Calculated properties

[r2SCAN meta-GGA] GaN (P42/mnm): total energy per atom referenced to the wurtzite (B4) structure = 55.87 meV per atom
[DFT (PBEsol)] ordered GeSe1.5S0.5 (Fmm2): volume per atom = 21 Å^3/atom
[GW (G₀W₀@r2SCAN)] K2CaPbO4 (P2/m): calculated Eg^dir = 2.803 eV
[r2SCAN meta-GGA] In3AsS2 (Immm): formation energy from the elements = -0.5 eV per atom
[PBEsol+D3(BJ)] RbKAu2C4 (I4/mmm) (remark: doubtful: it includes the strain energy of another functional's geometry): formation energy from the elements = 0.4 eV per atom
[HSE03] Tl2BaPtO4 (I-4m2): calculated band gap = 0.0 eV
[r2SCAN+rVV10] CdPbSSe (P3m1): formation energy from the elements = -0.6 eV per atom
[r2SCAN+rVV10] AuAlSe2 (P-4m2) (remark: without LO-TO splitting): highest phonon wavenumber at q = 0 (without LO–TO splitting) = 298 cm⁻¹
[SevenNet-0 (machine-learned potential)] YCd2PO6 (R-3): bulk modulus B0 = 162 GPa
[DFT (PBEsol)] Cu2ZnHfS4 (I-42m), +1.6% biaxial strain in the (001) plane, other dimensions held: strain energy = 5.543 meV per atom, average of the two in-plane principal stresses (tension taken as positive) = 2.790 GPa
[HSE06 hybrid DFT] NiZrO3 (R-3): calculated band gap = 4.7 eV
[DFT (PBEsol)] Mg3TaIr4 (P4/mmm): resistivity ρ at 300 K = 5 μΩ·cm
[r2SCAN meta-GGA] Na3VO4 (I-42m): D_calc = 2.593 g/cm³, mean nearest-neighbour (NN) spacing = 1.933 angstrom, cell parameter a = 4.987 angstrom, unit cell dimension c = 9.469 angstrom, average distance from the Na site to its 4 nearest neighbors = 2.292 angstrom; vs measured: Na3VO4 (cubic): density = 2.722 g/cm³
[r2SCAN meta-GGA] K3TaS2Se2 (Fmm2): harmonic mean of the directional hole effective masses = 1.131 m_e
[DFT (PBEsol)] MgZn2Se3 (I-4m2), -3% (001) biaxial strain: strain energy = 9.580 meV per atom, average of the two in-plane principal stresses (tension taken as positive) = -2.179 GPa
[evGW@r2SCAN] Cu3PSSe3 (Cm): calculated Eg^dir = 0.824 eV
[r2SCAN meta-GGA] FeNi4 (I4/m) (remark: without LO-TO splitting): highest phonon wavenumber at q = 0 (without LO–TO splitting) = 266 cm⁻¹
[DFT-LDA] CaSr2Sb2 (P-3m1): bulk modulus B0 = 37 GPa
[DFT (PBEsol)] CuNiGe3O8 (Cm): volume per atom = 10 Å^3/atom
[r2SCAN meta-GGA] GaAs, strained +2.25% in shear between [001] and [110]: calculated band gap = 0.9 eV; vs measured: unstrained GaAs (sphalerite, F-43m): band gap = 1.42 eV (298 K)
[PET-OMat-S (machine-learned potential)] AgSc2In (P4/mmm): bulk modulus B0 = 72 GPa
[HLE16] Cs2TeCl4Br2 (I4/mmm): conduction-band effective mass = 1.06 m_e
[SCAN0] ordered AlP0.75As0.25 (Amm2): calculated Eg^dir = 3.021 eV
[HSEsol] rock-salt TaC, uniaxially strained by +1.5% along [110]: electronic density of states near the Fermi level (within about 0.2 eV) = 0.249 states/eV per atom, average electron speed at the Fermi level = 11.88 10⁵ m/s, strain energy = 4.092 meV per atom, tension-positive uniaxial stress = 8.017 GPa
[HSE06 hybrid DFT] Ca3BAsO3 (P63/mmc): calculated Eg^dir = 3.059 eV
[PBE0] Sc3InAlN5 (Imm2): calculated Eg^dir = 3.005 eV
[DFT (PBEsol)] Cu3Ir4Ge2 (P-3m1), on the lattice of Cu3Co4Ge2 (remark: without LO-TO splitting): highest phonon wavenumber at q = 0 (without LO–TO splitting) = 333 cm⁻¹
[PET-OMat-S (machine-learned potential)] Mg3Pd3In (R-3m): G_VRH = 27.82 GPa, Young's modulus (Voigt–Reuss–Hill average) = 74.86 GPa, C11 = 136.2 GPa, C12 = 65.12 GPa, C13 = 49.79 GPa, C33 = 127.1 GPa
[OFR2] InAu2Sb (Pmmm): average electron speed at the Fermi level = 10.24 10⁵ m/s
[HSE06 hybrid DFT] TiRh2Al3 (P4/mmm), +0.75% (001) biaxial strain: volume per atom = 14 Å^3/atom
[r2SCAN meta-GGA] SrZnO2 (P3121): conduction-band effective mass = 0.38 m_e
[DFT (PBEsol)] Rb2CuAuO4 (Amm2) (remark: without LO-TO splitting): highest phonon wavenumber at q = 0 (without LO–TO splitting) = 632 cm⁻¹